Calculated properties

| Formula | Method | Remark | E_TS − E_IS, with the adsorbed reactant as initial state [eV] | Energy of the activated complex relative to the reactant in the gas phase [eV] |
|---|---|---|---|---|
| reaction cyclo[CH(SiH3)CHCHCHCH]* → cyclo[CH(SiH2)CHCHCHCH]* + H* on Ni/Si-terminated NiSi(010) (axes b < a < c) | rev-vdW-DF2 | this method missed its lab check | 0.08 | -2.60 |